Calculated properties

compound & space group & case & method & remark & result \\
\hline
RuTa$_7$ & I4/mmm & - & r²SCAN+SOC & - & DOS within ~0.2 eV of E$_F$ 0.841 states/eV per atom \\
Hg$_6$La$_2$SiGe & Amm2 & same cell size and shape as La$_2$Zn$_6$SiGe & r2SCAN & - & DOS within ~0.2 eV of E$_F$ 0.218 states/eV per atom \\
HfTe & P4/nmm & under biaxial strain of +2.4% in the (001) plane & HSE06+D3(BJ) & doubtful: it relaxed to a cell whose proportions differ from the given one's by over 8% & DOS within ~0.2 eV of E$_F$ 0.335 states/eV per atom; average electron speed at the Fermi level 3.659 10⁵ m/s; energy relative to the unstrained structure 15.95 meV/atom; mean in-plane stress σ$_∥$ (positive = tensile) 5.057 GPa \\
T′-La2CuO4 & I4/mmm & +1.8% shear strain between [001] and [110] & mBEEF & - & DOS within ~0.2 eV of E$_F$ 0.107 states/eV per atom; energy relative to the unstrained structure 0.545 meV/atom; τ 0.683 GPa \\
GaTlSTe & P3m1 & - & LDA (VWN) & - & DOS within ~0.2 eV of E$_F$ 0.117 states/eV per atom \\
CuSiS$_2$Se & C2/m & under biaxial strain of +1.2% in the (001) plane & r²SCAN+rVV10 & - & DOS within ~0.2 eV of E$_F$ 0.616 states/eV per atom \\
Al$_7$Ti$_2$ & Fmmm & - & PBEsol & - & DOS within ~0.2 eV of E$_F$ 0.537 states/eV per atom; polycrystalline shear modulus in the Voigt-Reuss-Hill approximation 55.06 GPa; Young's modulus (Voigt–Reuss–Hill average) 140.4 GPa; polycrystalline Poisson's ratio ν (Hill average) 0.275; isotropic aggregate V$_P$ 7.315 km s⁻¹; polycrystalline transverse sound velocity 4.076 km s⁻¹ \\
IrPu$_2$ & P$\bar{6}$2m & - & HSE06 & - & DOS within ~0.2 eV of E$_F$ 0.540 states/eV per atom; degree of spin polarisation around E$_F$ 38.47 %; largest single-site spin moment (m$_{max}$) 5.048 μ_B \\
W3Pd2 & I4/mmm & +2% biaxial strain in the (110) plane & r2SCAN & - & DOS within ~0.2 eV of E$_F$ 0.721 states/eV per atom; mean in-plane stress σ$_∥$ (positive = tensile) 1.884 GPa \\
NiTa$_2$HfSi$_4$ & Pmm2 & pressurized to 3 GPa & optB88-vdW & - & DOS within ~0.2 eV of E$_F$ 0.350 states/eV per atom \\
FeB4 & Pnnm & +1.5% biaxial strain in the (001) plane & r2SCAN & - & DOS within ~0.2 eV of E$_F$ 0.370 states/eV per atom; energy relative to the unstrained structure 6.676 meV/atom; mean in-plane stress σ$_∥$ (positive = tensile) 9.866 GPa \\
Cd$_3$Fe$_4$Ge & P4/mmm & same cell size and shape as Fe$_4$Al$_3$Ge & PBEsol+SOC & - & DOS within ~0.2 eV of E$_F$ 0.858 states/eV per atom; largest single-site spin moment (m$_{max}$) 1.799 μ_B; maximum absolute m$_{orb}$ over all atomic sites 0.062 μ_B \\
Mg5Zn & Amm2 & - & rMS-RPBEl & - & DOS within ~0.2 eV of E$_F$ 0.334 states/eV per atom \\
MnP-type IrSi & Pnma & under biaxial strain of +1% in the (001) plane & BLYP & - & DOS within ~0.2 eV of E$_F$ 0.465 states/eV per atom \\
TaNiGe & P4/nmm & - & LDA & - & DOS within ~0.2 eV of E$_F$ 0.761 states/eV per atom; relative energy E$_{rel}$ (reference: Pnma structure) 62.90 meV/atom \\
VPd3 & P63/mmc & - & OFR2 & - & DOS within ~0.2 eV of E$_F$ 0.778 states/eV per atom; largest single-site spin moment (m$_{max}$) 1.420 μ_B \\